Simulation summary

rev-vdW-DF2 predicts that HfTaSnTe6 [P3m1] (+3% [11-20] uniaxial strain) has a near-Fermi-level density of states (DOS, window half-width ≈ 0.2 eV) of 0.582 states/eV per atom, a strain energy per atom of 4.615 meV atom⁻¹ and a uniaxial stress σ (positive in tension) of 1.609 GPa. r2SCAN meta-GGA gives LaCu3Sb2 [P-3m1] a near-Fermi-level density of states (DOS, window half-width ≈ 0.2 eV) of 0.094 states/eV per atom. r2SCAN meta-GGA gives IrGe [C2/m] a near-Fermi-level density of states (DOS, window half-width ≈ 0.2 eV) of 0.324 states/eV per atom, a G_Hill of 92.83 GPa, a Hill Young's modulus E_H of 241.3 GPa, a Poisson's ratio ν_H in the Hill approximation of 0.300, a longitudinal acoustic velocity (polycrystalline average) of 4.864 km s⁻¹ and a polycrystalline transverse sound velocity of 2.601 km s⁻¹. HSE06 hybrid DFT predicts that Lu3NiGa2Al3 [P-62m] has a near-Fermi-level density of states (DOS, window half-width ≈ 0.2 eV) of 0.189 states/eV per atom.